crystal, symmetry, functional, result
ordered Cd0.2Hg0.8S0.4Se0.6, No. 44, AM05, volume 27.8 Å3/atom
HfAuMg2, F-43m, DFT (LDA), electronic density of states near the Fermi level (within about 0.2 eV) 0.455 states/eV per atom
lithium rhodium silicide (LiRh2Si), No. 71, DFT-r2SCAN, volume 11.8 Å3/atom
ordered Hg0.25Zn0.75Se0.5Te0.5, No. 6, PET-OMat-S (machine-learned potential), volume 28.3 Å3/atom